Te3Se (Pmmn) by r2SCAN+rVV10 → theoretical electronic band gap E_g with SOC included 0.00 eV
Fe5O7F3 (Pmn2_1) by r2SCAN+U → E_f -1.74 eV atom⁻¹